Computed values

ilmenite-type CaSnO3(0001)/cubic Si(110) interface, lattice match 3; r²SCAN+rVV10; ideal work of separation (W_sep): 0.305 J/m²; minimum distance across the interface d_min: 3.01 angstrom; interfacial dipole energy: -1.17 eV
R-3 Y6WO12(01-12) on Pmn21 Cu2ZnSiS4(110); r²SCAN+rVV10 with HSE06 band edges; valence band offset E_v(Y6WO12) − E_v(Cu2ZnSiS4): -1.84 eV; conduction band offset E_c(Y6WO12) − E_c(Cu2ZnSiS4): -0.122 eV